Relaxed structures from a DFT study of interstitial O near the interface of amorphous HfO2 on monolayer WS2

They can include metastable forms and reference structures, such as a clean host or a free molecule. Learned potentials proposed many of the starting structures, and made any amorphous part.

A periodic cell (H16Hf92O193S64W32, charge -1, net moment 1 μB), relaxed in HSE06+D3(BJ):
397
Lattice="12.6809 10.9819 0 -12.6808 10.9819 0 0 0 19.6542" pbc="T T T"
S 1.346 1.38 1.531
S -3.401 4.11 1.528
S -0.23 4.114 1.529
S -5.006 6.869 1.511
S -1.817 6.854 1.499
S 1.356 6.864 1.523
S 7.674 6.872 1.51
S -9.74 9.626 1.527
S -6.589 9.623 1.538
S -3.405 9.625 1.518
S -0.217 9.621 1.494
S 2.944 9.627 1.53
S 6.091 9.625 1.549
S 9.273 9.636 1.537
S -8.177 12.367 1.528
S -5.007 12.363 1.494
S -1.806 12.371 1.521
S 1.356 12.363 1.53
S 4.506 12.367 1.543
S 7.672 12.362 1.525
S 10.863 12.367 1.545
S -6.596 15.107 1.518
S -3.396 15.099 1.512
S -0.22 15.101 1.523
S 6.089 15.104 1.53
S -1.814 17.843 1.5
S 1.359 17.85 1.526
S -0.221 20.606 1.503
S 2.924 4.121 1.552
S 4.497 6.885 1.554
S 2.931 15.105 1.559
S 4.497 17.866 1.555
W -1.804 8.694 3.036
W -3.413 11.458 3.043
W -4.996 14.192 3.047
W -3.413 16.938 3.049
W -1.804 19.676 3.046
W -0.233 0.454 3.08
W -1.818 3.217 3.09
W 1.343 3.203 3.098
W -6.581 5.959 3.076
W -3.415 5.956 3.054
W -0.233 5.952 3.067
W 2.929 5.954 3.095
W 6.099 5.955 3.072
W -8.165 8.711 3.092
W -5 8.698 3.061
W 1.352 8.698 3.062
W 4.514 8.707 3.098
W 7.678 8.695 3.069
W -0.233 11.437 3.067
W 2.925 11.449 3.095
W -9.755 11.451 3.085
W -6.581 11.455 3.074
W 6.094 11.451 3.092
W 9.261 11.456 3.078
W -8.165 14.19 3.087
W -1.814 14.199 3.073
W 1.345 14.186 3.098
W 4.517 14.193 3.098
W 7.681 14.195 3.071
W -0.231 16.936 3.066
W 2.93 16.939 3.098
W 1.353 19.682 3.067
S 1.333 1.365 4.633
S -3.415 4.139 4.623
S -0.237 4.14 4.636
S 2.938 4.121 4.648
S -4.988 6.877 4.614
S -1.835 6.872 4.59
S 1.343 6.875 4.629
S 4.524 6.866 4.639
S 7.692 6.866 4.612
S -9.755 9.618 4.635
S -6.567 9.626 4.633
S -3.395 9.606 4.57
S -0.232 9.598 4.595
S 2.919 9.611 4.638
S 6.109 9.614 4.645
S 9.282 9.591 4.582
S 1.323 12.346 4.631
S -8.165 12.36 4.635
S -4.982 12.369 4.596
S -1.841 12.354 4.61
S 4.511 12.362 4.649
S 7.678 12.372 4.633
S 10.845 12.354 4.631
S -6.565 15.105 4.618
S -3.415 15.113 4.606
S -0.241 15.12 4.63
S 6.11 15.117 4.63
S -1.833 17.848 4.594
S 1.343 17.858 4.632
S 4.527 17.859 4.638
S -0.23 20.577 4.605
S 2.936 15.109 4.653
H -3.634 10.121 6.739
H 9.025 10.076 6.71
H -1.459 7.446 6.977
H -1.412 18.374 7.038
O -6.231 12.122 7.056
H -3.67 3.379 7.169
O -10.301 12.961 7.25
O 2.428 12.969 7.206
H -3.508 14.439 7.168
O -0.864 10.633 7.275
O 11.886 10.625 7.323
O -0.631 13.52 7.324
O -0.674 2.565 7.368
H 6.218 5.508 7.412
O -0.588 7.523 7.373
O -3.595 10.806 7.41
O 9.13 10.758 7.377
O -0.534 18.464 7.417
H -6.32 5.477 7.463
O 6.711 6.337 7.521
O 1.53 4.755 7.622
O -5.864 6.323 7.569
O 3.563 6.644 7.649
Hf 10.706 12.144 7.588
Hf -1.996 12.184 7.603
O 1.571 15.71 7.625
O 3.596 17.576 7.568
O 5.331 14.86 7.79
O -7.423 14.989 7.787
O -8.351 9.802 7.944
O 4.269 9.795 7.852
O 8.929 13.764 7.926
O -3.624 13.851 7.928
O -10.788 9.696 7.971
O 1.863 9.782 7.987
Hf 3.587 15.701 8.242
Hf 3.521 4.768 8.316
O -1.735 5.011 8.341
Hf 3.074 11.506 8.349
O 5.144 12.058 8.275
Hf 1.024 13.811 8.333
Hf 0.992 2.845 8.377
Hf -0.079 9.289 8.425
Hf -9.72 11.442 8.356
O -1.609 15.939 8.409
O 7.542 8.961 8.515
O -5.19 9.05 8.525
Hf -6.579 10.579 8.453
O -7.785 12.289 8.5
Hf -0.031 20.24 8.471
Hf 0.044 5.819 8.576
Hf -6.151 13.658 8.571
Hf 0.134 16.794 8.608
Hf -9.373 8.146 8.687
Hf 3.198 8.238 8.658
Hf 6.561 13.562 8.684
Hf 5.949 10.191 8.872
O 1.244 7.515 9.081
O 1.322 18.457 9.113
Hf 7.196 7.005 9.262
Hf -5.529 7.143 9.293
O 7.466 11.64 9.279
O 1.008 12.092 9.318
O 0.987 1.096 9.35
O -2.027 8.844 9.434
Hf 9.07 10.037 9.441
O -5.146 11.814 9.379
O -3.563 17.408 9.43
O -1.996 19.817 9.446
O -3.631 6.404 9.496
Hf -3.621 10.075 9.481
O -2.228 11.697 9.495
O 10.43 11.68 9.48
O 2.992 14.123 9.527
O -5.204 15.409 9.523
O 2.882 3.249 9.612
Hf -3.107 4.402 9.628
O -7.494 7.723 9.594
O 5.278 8.068 9.58
O 7.464 15.297 9.587
Hf -3.082 15.372 9.638
O 0.489 4.267 9.894
O 0.712 15.218 10.013
O 3.567 16.522 10.112
O 3.684 5.554 10.205
O -9.601 11.137 10.334
O 3.122 11.156 10.348
O 0.402 9.694 10.379
O 0.467 20.638 10.422
O -0.526 6.542 10.466
O -6.924 10.505 10.52
O -6.74 13.581 10.52
O -0.511 17.507 10.461
O -1.614 3.177 10.615
O 5.911 13.51 10.553
O -1.541 14.174 10.602
O 3.034 8.29 10.774
O 5.751 10.554 10.8
O 3.074 19.221 10.832
O -4.254 8.542 10.868
O 8.432 8.522 10.887
Hf -2.501 7.33 10.959
Hf -2.479 18.329 10.966
O -6.119 6.198 11.14
O 6.476 6.205 11.087
O 8.521 13.593 11.085
O -4.107 13.752 11.076
Hf 0.845 7.931 11.197
Hf 1.109 11.495 11.209
Hf 0.909 18.846 11.219
Hf 4.614 6.984 11.305
O 8.841 10.909 11.347
Hf -11.502 11.472 11.256
Hf 2.763 14.986 11.35
O -2.442 5.324 11.41
O -3.866 10.954 11.362
Hf -5.775 11.994 11.397
Hf 10.28 12.533 11.36
Hf -2.454 12.588 11.359
O -2.445 16.321 11.416
Hf 4.629 17.755 11.368
Hf 2.955 3.989 11.49
Hf 7.065 12.044 11.456
Hf -5.818 15.125 11.554
Hf 6.821 15.136 11.569
Hf -0.511 4.662 11.651
Hf -8.578 10.11 11.717
Hf -0.518 15.659 11.668
Hf 3.999 10.191 11.879
O 1.494 5.4 11.982
O 1.469 16.521 11.991
O 1.791 2.298 12.132
O -1.057 8.248 12.148
O 1.728 13.282 12.094
O -0.653 0.755 12.243
O -0.685 11.75 12.217
O 4.813 15.44 12.188
O -1.053 19.212 12.152
O 4.89 4.235 12.328
O -7.405 8.534 12.436
O 5.196 8.599 12.513
O 2.035 10.241 12.507
O -10.494 10.271 12.543
Hf -4.408 9.308 12.779
Hf 8.255 9.307 12.793
O -7.896 11.624 12.779
O -3.406 7.394 13.008
O 1.512 7.878 13.047
O -3.415 18.393 13.033
O -4.512 4.677 13.067
O 3.757 6.531 13.149
O 4.521 11.615 13.063
O -5.806 13.419 13.054
O 6.797 13.441 13.069
O -4.506 15.694 13.082
O 1.49 18.898 13.086
O -5.53 10.853 13.204
O 7.116 10.889 13.212
O -2.869 12.699 13.347
O 9.795 12.676 13.34
O 3.743 17.569 13.298
O -0.387 3.585 13.396
O -0.387 14.586 13.392
O -2.713 9.829 13.542
O 9.949 9.837 13.554
O 2.753 15.023 13.621
O 2.775 4.036 13.711
O -0.489 6.157 13.686
O -0.501 17.15 13.712
Hf 1.779 6.072 14.001
Hf 1.765 17.075 14.036
Hf -1.63 7.95 14.074
Hf -1.624 18.943 14.08
Hf 1.315 2.611 14.166
O -6.67 6 14.234
O 6.021 5.971 14.236
Hf 11.177 11.349 14.174
Hf -1.5 11.35 14.151
Hf 1.318 13.596 14.152
Hf -7.608 7.841 14.332
Hf -4.154 14.022 14.284
Hf 8.527 14.011 14.302
Hf 4.642 4.478 14.447
Hf -4.626 6.291 14.416
Hf 5.003 7.742 14.352
O -5.462 8.332 14.424
O 7.17 8.335 14.421
Hf 1.598 9.451 14.399
Hf -6.77 11.893 14.414
Hf 4.59 15.524 14.43
Hf -4.626 17.287 14.435
Hf 1.63 20.457 14.402
Hf 5.871 11.91 14.46
O -0.429 9.59 14.566
O -0.417 20.587 14.558
O -10.967 11.546 14.697
O 1.699 11.53 14.682
O -9.109 9.127 14.871
O 3.552 9.108 14.854
O -7.926 13.467 15.114
O 4.774 13.545 15.122
Hf -1.118 4.792 15.199
O -2.679 6.196 15.159
Hf -1.128 15.778 15.214
O -2.682 17.187 15.181
O 0.938 4.566 15.348
O 0.924 15.533 15.338
O -0.242 1.767 15.378
O 1.353 7.538 15.394
O -0.239 12.757 15.363
O 1.374 18.534 15.421
O -2.502 3.289 15.478
O -4.859 4.55 15.537
O 3.446 5.85 15.484
O -5.175 12.783 15.533
O -2.504 14.272 15.49
O -4.857 15.532 15.548
O -6.96 10.297 15.629
O 7.513 12.785 15.553
O 3.344 16.692 15.565
O 5.693 10.333 15.693
O -2.493 11.531 15.831
O 10.18 11.534 15.85
O -2.731 8.722 15.905
O 9.965 8.728 15.919
O 2.26 2.603 16.135
O 2.27 13.59 16.113
O -7.438 7.821 16.379
O 5.229 7.825 16.382
O -0.694 6.532 16.466
O -4.828 6.954 16.508
O 7.839 6.968 16.521
O -0.683 17.514 16.482
Hf -5.606 8.917 16.598
Hf 7.047 8.924 16.593
O -7.394 15.474 16.606
O 5.29 15.51 16.629
O -11.024 9.685 16.678
O 1.647 9.681 16.66
Hf -11.392 11.715 16.745
Hf 1.29 11.718 16.725
Hf -8.789 9.506 16.877
Hf 3.885 9.524 16.862
Hf -1.455 13.079 17.05
Hf -1.46 2.095 17.062
Hf -2.503 7.128 17.137
Hf -8.441 13.449 17.096
Hf 4.238 13.474 17.093
O -0.851 4.081 17.181
O -4.6 10.537 17.183
O 8.073 10.524 17.205
O -0.847 15.065 17.189
Hf -2.492 18.116 17.151
Hf 1.226 3.988 17.316
Hf -5.478 5.085 17.35
Hf 0.833 7.731 17.263
O -9.334 11.526 17.318
O 3.343 11.533 17.303
Hf 1.232 14.976 17.306
Hf 0.841 18.71 17.287
Hf -2.413 10.196 17.368
Hf 10.265 10.194 17.39
O -0.607 11.125 17.432
O 12.071 11.124 17.445
Hf -5.479 16.066 17.352
Hf 3.796 5.993 17.456
Hf 7.744 12.548 17.517
Hf -4.929 12.554 17.5
Hf 3.799 16.952 17.49
O 3.056 7.919 17.82
O 3.07 18.892 17.835
O 1.639 5.925 17.872
O -6.873 12.555 17.916
O 5.799 12.578 17.922
O 1.633 16.901 17.909
O 0.556 2.221 18.041
O -1.057 8.471 17.955
O 0.566 13.205 18.023
O -1.041 19.454 17.971
O 3.253 4.003 18.058
O -7.031 9.503 18.143
O 3.25 14.97 18.089
O 5.633 9.462 18.164
O -2.939 12.276 18.204
O 9.739 12.27 18.221
O -4.87 14.429 18.165
O 7.828 14.429 18.156
O -3.512 16.65 18.248
O -3.508 5.674 18.258
O -3.693 8.533 18.286
O 9.021 8.532 18.317
O 5.654 6.09 18.532
H 5.821 10.335 18.528
H -6.855 10.396 18.469
O -7.005 6.09 18.552
H -3.139 15.861 18.646
H -3.138 4.881 18.652
H 5.815 6.885 19.044
H -6.844 6.864 19.095
H -3.799 8.409 19.23
H 8.929 8.394 19.26

A periodic cell (H16Hf92O193S64W32, charge -2), relaxed in HSE06+D3(BJ):
397
Lattice="12.6809 10.9819 0 -12.6808 10.9819 0 0 0 19.6542" pbc="T T T"
S 1.41 1.349 1.527
S -3.341 4.083 1.521
S -0.168 4.087 1.524
S 2.986 4.095 1.55
S -4.944 6.842 1.515
S -1.756 6.828 1.5
S 1.417 6.837 1.523
S 7.732 6.841 1.504
S -9.675 9.596 1.526
S -6.521 9.579 1.532
S -3.338 9.589 1.509
S -0.156 9.591 1.496
S 3.005 9.597 1.533
S 6.15 9.593 1.547
S 9.336 9.603 1.529
S -8.121 12.339 1.522
S -4.942 12.326 1.474
S -1.738 12.338 1.508
S 1.421 12.334 1.527
S 4.568 12.337 1.543
S 7.731 12.332 1.519
S 10.925 12.336 1.536
S -6.536 15.077 1.508
S -3.337 15.066 1.495
S -0.154 15.072 1.511
S 6.15 15.078 1.53
S -1.753 17.812 1.489
S 1.425 17.822 1.52
S -0.156 20.575 1.498
S 4.554 6.857 1.558
S 2.996 15.076 1.556
S 4.561 17.838 1.56
W -1.748 8.671 3.039
W -3.346 11.418 3.028
W -4.934 14.157 3.034
W -3.352 16.901 3.035
W -1.742 19.644 3.037
W -0.172 0.423 3.072
W -1.757 3.186 3.081
W 1.405 3.173 3.092
W -6.518 5.931 3.08
W -3.353 5.926 3.053
W -0.172 5.924 3.065
W 2.987 5.924 3.095
W 6.159 5.921 3.067
W -8.1 8.681 3.093
W -4.927 8.673 3.066
W 1.412 8.669 3.064
W 4.575 8.677 3.101
W 7.74 8.663 3.064
W -9.692 11.42 3.084
W -6.518 11.418 3.051
W -0.169 11.411 3.063
W 2.987 11.42 3.095
W 6.156 11.42 3.09
W 9.322 11.425 3.068
W -8.101 14.163 3.081
W -1.755 14.17 3.056
W 1.408 14.157 3.092
W 4.58 14.163 3.098
W 7.744 14.165 3.066
W -0.169 16.906 3.054
W 2.992 16.91 3.096
W 1.416 19.652 3.063
S 1.393 1.335 4.627
S -3.352 4.106 4.618
S -0.177 4.108 4.63
S 2.999 4.089 4.644
S -4.923 6.85 4.617
S -1.775 6.844 4.586
S 1.401 6.846 4.63
S 4.588 6.832 4.639
S 7.757 6.829 4.605
S -9.694 9.588 4.634
S -6.5 9.601 4.629
S -3.329 9.591 4.592
S -0.173 9.575 4.596
S 2.979 9.582 4.64
S 6.174 9.582 4.644
S 9.347 9.559 4.575
S -8.091 12.33 4.627
S -4.919 12.322 4.562
S -1.779 12.332 4.598
S 1.384 12.32 4.631
S 4.574 12.332 4.648
S 7.743 12.341 4.627
S 10.904 12.324 4.62
S -6.496 15.071 4.611
S -3.357 15.075 4.596
S -0.186 15.092 4.617
S 6.175 15.086 4.629
S -1.774 17.812 4.582
S 1.401 17.826 4.626
S 4.587 17.829 4.64
S -0.169 20.546 4.599
S 2.996 15.079 4.65
H 9.034 10.05 6.705
H -1.433 7.471 6.909
O -5.267 13.44 7.012
H -1.323 18.336 6.999
H -3.707 3.376 7.179
O 2.557 12.988 7.204
O -0.394 13.532 7.21
H 6.158 5.497 7.335
O -0.86 10.606 7.26
O 11.857 10.633 7.294
H -4.326 11.594 7.274
O -10.317 12.973 7.261
H -4.345 13.67 7.299
O -0.712 2.566 7.371
O -0.582 7.519 7.351
O 9.106 10.742 7.366
O -3.527 11.052 7.368
O -0.458 18.481 7.39
O 6.637 6.321 7.497
H 6.368 16.401 7.502
O 1.445 4.768 7.597
O -5.987 6.323 7.622
O 3.5 6.7 7.611
Hf 10.671 12.139 7.577
O 1.687 15.773 7.632
O 3.651 17.663 7.606
Hf -1.852 12.321 7.682
O -7.649 15.015 7.737
O 4.276 9.785 7.84
O 5.378 14.861 7.765
O -8.428 9.779 7.868
O 8.883 13.746 7.922
O -10.821 9.739 7.993
O 1.861 9.784 7.994
O -3.077 13.839 8.166
Hf 3.385 4.854 8.323
Hf 3.093 11.484 8.333
O 5.168 12.041 8.271
O -7.693 12.062 8.329
Hf 1.159 13.864 8.301
Hf 3.676 15.778 8.258
Hf 0.954 2.847 8.373
O -1.778 5.003 8.36
Hf -0.113 9.298 8.407
Hf -9.705 11.462 8.354
O -1.515 16.05 8.425
O 7.535 8.936 8.508
O -5.161 9.042 8.484
Hf -6.458 13.672 8.54
Hf -0.066 20.259 8.462
Hf -0.013 5.837 8.585
Hf 0.213 16.829 8.629
Hf -9.423 8.207 8.709
Hf 3.176 8.261 8.671
Hf 6.572 13.543 8.674
Hf -6.766 10.235 8.903
Hf 5.953 10.168 8.872
O 1.232 7.508 9.103
Hf 7.182 6.961 9.226
O 1.313 18.525 9.157
O 0.961 1.113 9.349
Hf -5.507 7.151 9.297
O -5.253 11.626 9.299
O 7.473 11.618 9.281
O 1.08 12.148 9.305
O -2.039 8.805 9.403
Hf 9.061 10.015 9.436
Hf -3.583 10.136 9.378
O -3.587 17.396 9.382
O -2.004 19.799 9.412
O -3.651 6.409 9.495
O 10.423 11.671 9.472
O 3.084 14.222 9.538
Hf -3.05 15.306 9.496
O -5.235 15.355 9.503
O 2.862 3.254 9.617
O -7.42 8.104 9.64
O 5.262 8.065 9.579
O -2.051 11.597 9.557
O 7.449 15.31 9.596
Hf -3.131 4.392 9.667
O 0.469 4.281 9.89
O 0.772 15.243 10.021
O 3.622 16.632 10.12
O 3.618 5.592 10.216
O 3.144 11.157 10.341
O 0.397 9.735 10.369
O -9.599 11.135 10.365
O 0.407 20.677 10.415
O -0.541 6.555 10.484
O 5.914 13.501 10.543
O -0.488 17.529 10.484
O -1.622 3.18 10.631
O -6.764 13.54 10.591
O -1.502 14.175 10.602
O 3.028 8.31 10.792
O -4.277 8.567 10.85
O 5.757 10.546 10.802
O -6.976 10.601 10.826
Hf -2.518 7.36 10.946
O 8.435 8.511 10.879
Hf -2.496 18.282 10.931
O 3.052 19.264 10.874
O -6.202 6.231 11.082
O 6.466 6.194 11.062
O 8.519 13.596 11.062
O -4.119 13.667 11.087
Hf 0.825 7.973 11.187
Hf -11.554 11.497 11.242
Hf 1.134 11.52 11.19
Hf 4.609 6.983 11.304
O -3.804 10.945 11.314
O 8.836 10.9 11.342
Hf -2.379 12.575 11.337
Hf 0.865 18.911 11.256
O -2.459 5.341 11.411
Hf 7.064 12.038 11.448
Hf -5.599 12.071 11.387
Hf 10.264 12.528 11.352
Hf 2.764 15.036 11.355
O -2.437 16.311 11.402
Hf 4.592 17.885 11.397
Hf 2.947 3.989 11.497
Hf -5.813 15.125 11.52
Hf 6.772 15.143 11.56
Hf -0.521 15.674 11.65
Hf -0.522 4.677 11.66
Hf -8.695 10.155 11.888
Hf 4 10.181 11.874
O 1.481 5.375 12.002
O 1.467 16.55 12.007
O 1.769 2.303 12.138
O -1.084 8.28 12.14
O 1.756 13.313 12.085
O -0.68 0.769 12.25
O 4.8 15.402 12.214
O -1.093 19.225 12.15
O 4.883 4.271 12.313
O -0.638 11.777 12.253
O -7.453 8.59 12.507
O 5.211 8.595 12.508
O 2.033 10.251 12.496
O -10.656 10.248 12.552
Hf -4.43 9.327 12.759
Hf 8.239 9.296 12.78
O -4.553 4.698 13.042
O -3.434 7.415 12.996
O 1.487 7.883 13.038
O -3.44 18.383 13.028
O -8.213 11.555 13.138
O 4.513 11.606 13.065
O -5.836 13.41 13.077
O 6.794 13.44 13.054
O -4.516 15.678 13.074
O 1.469 18.9 13.123
O 3.739 6.554 13.151
O -5.581 10.883 13.153
O 7.11 10.887 13.207
O -2.87 12.689 13.332
O 9.769 12.681 13.331
O 3.74 17.581 13.274
O -0.403 3.59 13.402
O -0.381 14.614 13.394
O -2.743 9.844 13.546
O 9.919 9.844 13.559
O 2.731 15.052 13.645
O 2.783 4.023 13.718
O -0.511 6.165 13.667
O -0.507 17.177 13.75
Hf 1.781 6.08 13.996
Hf 1.743 17.081 14.049
Hf -1.65 7.96 14.065
Hf 1.305 13.607 14.143
Hf -1.662 18.949 14.072
Hf 1.305 2.611 14.171
O -6.685 6.012 14.231
O 6.012 5.978 14.229
Hf -1.509 11.356 14.155
Hf 11.148 11.358 14.178
Hf -4.158 14.01 14.288
Hf 8.507 14.027 14.284
Hf 4.645 4.476 14.447
Hf -4.643 6.31 14.407
Hf 5.001 7.749 14.351
Hf -7.629 7.838 14.38
O -5.48 8.344 14.424
O 7.164 8.334 14.424
Hf 1.59 9.459 14.387
Hf -6.79 11.883 14.435
Hf 4.579 15.526 14.426
Hf -4.637 17.276 14.427
Hf 5.866 11.908 14.452
Hf 1.577 20.453 14.452
O -0.442 9.589 14.561
O -0.462 20.59 14.578
O -11.004 11.539 14.725
O 1.691 11.536 14.674
O 3.546 9.116 14.842
O -9.15 9.107 14.902
O -2.696 6.203 15.143
O 4.765 13.547 15.112
Hf -1.129 4.799 15.182
O -7.892 13.5 15.157
Hf -1.137 15.79 15.232
O -2.691 17.201 15.187
O 0.931 4.574 15.337
O -0.262 1.785 15.381
O 1.356 7.544 15.385
O -0.246 12.761 15.361
O 0.914 15.548 15.359
O -2.521 3.303 15.465
O -4.876 4.561 15.52
O 3.443 5.849 15.481
O 7.503 12.801 15.54
O -2.505 14.276 15.485
O -4.866 15.529 15.546
O 1.327 18.534 15.457
O -5.159 12.786 15.561
O 3.356 16.749 15.552
O -6.961 10.274 15.65
O 5.689 10.337 15.69
O -2.499 11.533 15.837
O -2.745 8.728 15.903
O 9.928 8.74 15.926
O 10.16 11.551 15.853
O 2.251 2.607 16.139
O 2.258 13.597 16.109
O -0.704 6.553 16.437
O -7.451 7.816 16.421
O 5.225 7.833 16.379
O -4.841 6.957 16.5
O 7.828 6.962 16.516
Hf -5.615 8.925 16.623
Hf 7.051 8.924 16.594
O 1.641 9.687 16.649
O -7.4 15.504 16.623
O 5.277 15.517 16.613
O -0.711 17.494 16.551
O -11.054 9.692 16.714
Hf 1.284 11.721 16.717
Hf -11.41 11.727 16.762
Hf -8.807 9.514 16.9
Hf 3.882 9.53 16.853
Hf -1.478 2.113 17.061
Hf -2.514 7.131 17.126
Hf -1.459 13.076 17.054
Hf -8.45 13.459 17.111
Hf 4.229 13.479 17.082
O -0.865 4.1 17.169
O -4.606 10.542 17.201
O 8.059 10.541 17.197
O -0.856 15.052 17.201
Hf -2.523 18.127 17.159
Hf 1.214 4.003 17.309
Hf -5.489 5.091 17.338
Hf 0.823 7.741 17.251
O -9.348 11.534 17.33
O 3.338 11.538 17.293
Hf 1.222 14.975 17.318
Hf 0.813 18.709 17.319
Hf -2.422 10.198 17.372
Hf 10.244 10.207 17.394
O -0.611 11.121 17.428
Hf -5.488 16.071 17.354
Hf 3.794 6.003 17.453
O 12.049 11.144 17.45
Hf -4.934 12.562 17.522
Hf 7.734 12.56 17.505
Hf 3.791 16.968 17.489
O 3.05 7.928 17.812
O 1.623 5.939 17.862
O -6.885 12.562 17.929
O 5.791 12.591 17.914
O 1.63 16.902 17.918
O 3.051 18.901 17.856
O 0.537 2.244 18.045
O -1.072 8.47 17.952
O 0.566 13.197 18.026
O -1.083 19.48 17.977
O 3.239 4.019 18.058
O 7.822 14.44 18.145
O 3.246 14.977 18.077
O -3.519 5.678 18.246
O -7.048 9.521 18.163
O 5.627 9.468 18.16
O -2.939 12.277 18.211
O 9.723 12.286 18.221
O -4.875 14.438 18.174
O -3.713 8.526 18.28
O 8.962 8.541 18.307
O -3.528 16.661 18.261
O 5.652 6.108 18.532
H 5.816 10.339 18.526
H -6.875 10.418 18.479
H -3.153 4.888 18.649
O 5.668 17.051 18.553
H -3.156 15.878 18.673
H -6.85 6.812 19.137
H 5.81 6.896 19.056
H -3.81 8.403 19.225
H 8.848 8.403 19.248
